crystal; system; functional; remark; result
clean Ru(0001) surface; "reaction [C4H6O2]H* + RuO4 → [C4H6O2]ORuO2(OH)* at a full inhibitor layer of butanoic acid (bound by nPrCOOH → C4H7O2* + ½ H2; 6.3 per nm²), 1.57 nm² supercell, gas pressure 10 Pa"; transition-state theory on optB88-vdW//r2SCAN+rVV10; "not checked against measurements; an unconfirmed saddle; with estimated vibrations"; "log kb (base 10, backward reaction, s⁻¹) at 250 °C -6.3; log10 of the reaction probability per impingement at T = 250 °C -10.3"
a-HfO₂ slab with 6.7 surface OH per nm²; "reaction [C4H10O3P]H* + HfI4 → [C4H10O3P]HfI3* + HI at a full inhibitor layer of butylphosphonic acid (bound by BuPO3H2 + OH* → PC4H10O3* + H2O; 3.3 per nm²), 1.19 nm² supercell, gas pressure 10 Pa"; transition-state theory on r2SCAN+rVV10; "not checked against measurements; from a constrained structure, not a true saddle; one patch of a glass that a learned potential made; the top may be a constrained point on the way into the layer; with estimated vibrations"; log kb (base 10, backward reaction, s⁻¹) at 250 °C 6.4
a-Al₂O₃ slab with 7.2 surface OH per nm²; "reaction O-H* + MoO2(acac)2 → O-MoO2(acac)* + Hacac (MoO2(acac)2 = bis(acetylacetonato)dioxomolybdenum) at a full inhibitor layer of acetic acid (bound by AcOH + OH* → C2H3O2* + H2O; 5.4 per nm²), 1.11 nm² supercell, gas pressure 10 Pa"; transition-state theory on rev-vdW-DF2//r2SCAN+rVV10; "not checked against measurements; one patch of a glass that a learned potential made; the inhibitors move aside, over an unknown barrier; the reference layer relaxed to a lower form; the slab has a lower form; with estimated vibrations"; "log kb (base 10, backward reaction, s⁻¹) at 250 °C 3.3; log10 of the reaction probability per impingement at T = 250 °C -28.1"
clean W(110) surface; "reaction Si(OH)(OtBu)3 → Si(OtBu)3* + OH* (Si(OH)(OtBu)3 = tris(tert-butoxy)(hydroxy)silane) at a full inhibitor layer of (dimethylamino)trimethylsilane (bound by SiMe3(NMe2) → SiC5H14N* + ½ H2; 2.0 per nm²), 1.48 nm² supercell, gas pressure 10 Pa"; transition-state theory on rev-vdW-DF2//r2SCAN+rVV10; "not checked against measurements; a product has no bond to the surface, and might desorb; an unconfirmed saddle; its electronic state is in doubt; other bonds change too; with estimated vibrations"; log kb (base 10, backward reaction, s⁻¹) at 250 °C -15.5
Mo(110), with half a layer of O in threefold hollows (2×1); reaction MoF6 → MoF5* + F*, 1.12 nm² cell, gas at 10 Pa; transition-state theory on optB88-vdW//r2SCAN+rVV10; "r2SCAN+rVV10 missed its lab check on sticking probabilities; from a constrained structure, not a true saddle; its electronic state is in doubt; with estimated vibrations"; log kb (base 10, backward reaction, s⁻¹) at 250 °C 4.4
bare TiN(100); reaction Mn(EtCp)2 → Mn(EtCp)* + EtCp* (Mn(EtCp)2 = bis(ethylcyclopentadienyl)manganese), 1.16 nm² cell, gas at 10 Pa; transition-state theory on optB88-vdW//r2SCAN+rVV10; "r2SCAN+rVV10 missed its lab check on sticking probabilities; a higher saddle may lie on the way; a lower path may exist; a structure isn't fully relaxed; crowded by its periodic images"; log kb (base 10, backward reaction, s⁻¹) at 250 °C 0.8
bare Cu(111); "reaction C2F3O2* + H2O → CF3COOH + OH* at a full inhibitor layer of CF3COOH (bound by CF3COOH → C2O2F3* + ½ H2; 6.1 per nm²), 1.48 nm² cell, gas at 10 Pa"; transition-state theory on optB88-vdW//r2SCAN+rVV10; r2SCAN+rVV10 missed its lab check on layers' densities and losses; "log kb (base 10, backward reaction, s⁻¹) at 250 °C 10.7; Ea,des of the gaseous product at 250 °C (Arrhenius) 0.90 eV; log10 of the desorption rate constant of the gaseous product in s⁻¹ at 250 °C 10.2; log10 of the reaction probability per impingement at T = 250 °C -4.6"
pristine cubic TaN(100), distorted; reaction Mo(C6H6)2 → Mo(C6H6)* + C6H6*, 1.54 nm² supercell, gas pressure 10 Pa; transition-state theory on rev-vdW-DF2//r2SCAN+rVV10; "this method missed its lab check on sticking probabilities; a lower, reacted state exists; from a constrained structure, not a true saddle; the ideal slab's distortion is peculiar to this cell; with estimated vibrations"; log kb (base 10, backward reaction, s⁻¹) at 250 °C -13.3
a-Si₃N₄ with 4.3 NH₂/nm² and 4.3 NH/nm²; "reaction APTES → SiC9H23NO3* (in which the surface's N-Si bond parts; APTES = (3-aminopropyl)triethoxysilane), 1.16 nm² supercell, gas pressure 10 Pa"; transition-state theory on HSE06-D3(BJ)//r2SCAN+rVV10; "r2SCAN+rVV10 missed its lab check on sticking probabilities; its edge-sharing tetrahedra may be unusually reactive; one patch of a glass that a learned potential made; other bonds change too; the slab has a lower form"; log kb (base 10, backward reaction, s⁻¹) at 250 °C -2.3
Si(100)-(2×1):Cl with one Cl per dimer atom; reaction RuO4 → RuO3* + O* (opening one of the surface's Si-Si bonds, with one of its O inserted into a bond of the surface), 1.18 nm² supercell, gas pressure 10 Pa; transition-state theory on HSE06-D3(BJ)//r2SCAN+rVV10; "r2SCAN+rVV10 missed its lab check on sticking probabilities; a higher saddle may lie on the way; a lower, reacted state exists; a structure isn't fully relaxed; the product isn't quite the equation's"; log kb (base 10, backward reaction, s⁻¹) at 250 °C 7.4